Simulation summary

[r2SCAN] (103)-oriented La4Ga2O surface [I4/mmm, No. 139]: WF = 2.26 eV
[r2SCAN] (110)-oriented TiGe surface [Pnma, No. 62]: WF = 4.05 eV
[r2SCAN] (20-25)-oriented Y2RuIr3 surface [R-3m, No. 166]: WF = 3.50 eV
[r2SCAN] (10-10)-oriented Ti2NbWC4 surface [P6_3/mmc, No. 194]: WF = 3.94 eV
[PBEsol] LaNi2In2 [C2/m], (310) surface, no spin: WF = 3.83 eV
[r2SCAN] (211)-oriented Lu2InSi2 surface [P4/mbm, No. 127]: WF = 4.03 eV
[r2SCAN+D4] (0001)-oriented GaTiTeSeSCl surface [P-3m1, No. 164]: WF = 4.80 eV
[r2SCAN+rVV10] (0001)-oriented Na2Hf6N7 surface [R-3m, No. 166]: WF = 3.70 eV
[r2SCAN] (112)-oriented VWMn2Fe2AlSi surface [P-4m2, No. 115], treated as non-magnetic: WF = 4.81 eV
[r2SCAN] (111)-oriented Sc2Ta3Ge4 surface [Pnma, No. 62]: WF = 4.21 eV
[r2SCAN] (010)-oriented W2AlB2 surface [Cmmm, No. 65]: WF = 4.13 eV
[PBEsol] (110)-oriented V11Se16 surface [P-1, No. 2]: WF = 4.78 eV